Mg2CdHgS2Se2 [Pmm2] by r2SCAN+D3(BJ) (remark: without LO-TO splitting) -> highest zone-center phonon frequency 347 cm⁻¹
ZrRhPdCu [Pmmm], on the lattice of ZrRhPdAu by r2SCAN (remark: without LO-TO splitting) -> highest zone-center phonon frequency 178 cm⁻¹
CsPbBr3 [R-3c, no. 167], under biaxial strain of +3% in the (0001) plane by HSE06 (remark: without LO-TO splitting) -> highest zone-center phonon frequency 146 cm⁻¹
ordered NaZnP0.5As0.5 [P-6m2, no. 187] by PET-OMat-S (machine-learned potential) (remark: without LO-TO splitting) -> highest zone-center phonon frequency 291 cm⁻¹
V2MoZn [P4/nmm, no. 129] by PBEsol (remark: without LO-TO splitting) -> highest zone-center phonon frequency 295 cm⁻¹
Lu2Ti2O7 [C2/m], -1.5% uniaxial strain along [001] by r2SCAN (remark: without LO-TO splitting) -> highest zone-center phonon frequency 863 cm⁻¹
Ta2VMo3 [P4/mmm, no. 123] by PBEsol (remark: without LO-TO splitting) -> highest zone-center phonon frequency 302 cm⁻¹
La3Zn2Ga [P4/mmm] by r2SCAN (remark: without LO-TO splitting) -> highest zone-center phonon frequency 117 cm⁻¹
Ag6TeSe6 [R-3m, no. 166] by SevenNet-0 (machine-learned potential) (remark: without LO-TO splitting) -> highest zone-center phonon frequency 191 cm⁻¹
AuCoP [F-43m, no. 216] by PBEsol (remark: without LO-TO splitting) -> highest zone-center phonon frequency 275 cm⁻¹
BaCdH2O2At2 [Cm, no. 8] by PBEsol (remark: without LO-TO splitting) -> highest zone-center phonon frequency 3575 cm⁻¹
InGa3Al3P7 [R3m, no. 160] by PET-OMAD-S (machine-learned potential) (remark: without LO-TO splitting) -> highest zone-center phonon frequency 454 cm⁻¹